Simulation summary

The reaction HfCp(NMe2)3 → C11H22HfN3* + H* (by C-H scission; HfCp(NMe2)3 = (cyclopentadienyl)tris(dimethylamido)hafnium) at a full inhibitor layer of 3-hexyne (bound by hexyne → C6H9* + ½ H2; 3.2 per nm²) on bare Ru(0001) (1.57 nm² cell) was studied in r2SCAN+rVV10, where its transition-state Bader charge of the reacting Ru atom equals 0.02 e, its transition-state Bader charge of the reacting C atom equals 0.49 e and its transition-state Bader charge of the reacting H atom equals -0.18 e.